We ran BEEF-vdW on Hf3Ni2Ga (space group P4/mmm) and found that its near-Fermi-level density of states (DOS, window half-width ≈ 0.2 eV) is 0.802 states/eV per atom.
When Y4PAsBi2 (space group P2/m) (on the lattice of Sc4PAsBi2) is calculated with r2SCAN+SOC, the near-Fermi-level density of states (DOS, window half-width ≈ 0.2 eV) is 0.188 states/eV per atom.
When CoAu5 (space group Cmmm) is calculated with LDA+SOC (remark: not the ground state), the near-Fermi-level density of states (DOS, window half-width ≈ 0.2 eV) is 1.184 states/eV per atom, the maximum local spin moment is 1.660 μB and the maximum absolute m_orb over all atomic sites is 0.128 μB.
We ran SOGGA on IrCuIn2 (space group Pmmm) and found that its near-Fermi-level density of states (DOS, window half-width ≈ 0.2 eV) is 0.369 states/eV per atom and its average Fermi velocity is 6.416 10⁵ m/s.
When TaRh2Ru (space group P4/mmm) is calculated with PBEsol, the near-Fermi-level density of states (DOS, window half-width ≈ 0.2 eV) is 0.779 states/eV per atom, the average Fermi velocity is 4.740 10⁵ m/s, the Hill shear modulus is 164.6 GPa, the E_VRH is 417.0 GPa, the elastic modulus C11 is 435.4 GPa and the elastic modulus C12 is 241.4 GPa.
We ran WC+SOC on YSc2S3 (space group P-3m1) and found that its near-Fermi-level density of states (DOS, window half-width ≈ 0.2 eV) is 0.505 states/eV per atom.
We ran LDA on Sc4PAsBi2 (space group P2/m) (at 0.5 GPa) and found that its near-Fermi-level density of states (DOS, window half-width ≈ 0.2 eV) is 0.323 states/eV per atom.
When molybdenum diphosphide (space group C2/m) (on the lattice of NbP2) is calculated with LDA, the near-Fermi-level density of states (DOS, window half-width ≈ 0.2 eV) is 0.379 states/eV per atom.
When Lu2ZrN3 (space group P-3m1) is calculated with r2SCAN+SOC, the near-Fermi-level density of states (DOS, window half-width ≈ 0.2 eV) is 0.166 states/eV per atom.
When LaLiZn2Al (space group Imm2) (on the lattice of LaPdZn2Al) is calculated with PBEsol, the near-Fermi-level density of states (DOS, window half-width ≈ 0.2 eV) is 0.881 states/eV per atom, the Drude ħω_p (rms average over x, y and z) is 4.602 eV and the direction-averaged ρλ is 10.30 10⁻¹⁶ Ω m².
When Ga2SbBi (space group I-42d) is calculated with r²SCAN, the near-Fermi-level density of states (DOS, window half-width ≈ 0.2 eV) is 0.013 states/eV per atom.
When SnGe2C (space group R3m) (-2% biaxial strain in the (0001) plane) is calculated with v2-sregTM, the near-Fermi-level density of states (DOS, window half-width ≈ 0.2 eV) is 0.078 states/eV per atom.
We ran r²SCAN on plumbic oxide (space group C2/m) (at 12 GPa) and found that its near-Fermi-level density of states (DOS, window half-width ≈ 0.2 eV) is 0.166 states/eV per atom.
We ran OFR2 on ZrMoSe3Te (space group P3m1) and found that its near-Fermi-level density of states (DOS, window half-width ≈ 0.2 eV) is 0.259 states/eV per atom.
We ran AM05 on BaSrZn (space group F-43m) and found that its near-Fermi-level density of states (DOS, window half-width ≈ 0.2 eV) is 1.446 states/eV per atom and its average Fermi velocity is 2.913 10⁵ m/s.
We ran r²SCAN on Ti4CO (space group P2/m) and found that its near-Fermi-level density of states (DOS, window half-width ≈ 0.2 eV) is 0.822 states/eV per atom.